Simulation summary

zinc-blende magnesium telluride, in the MnTe lattice; QSGW; calculated E$_g$^dir: 4.666 eV; vs experiment: unstrained MgTe (zincblende, F-43m): band gap = 3.4 eV (direct, low temperature)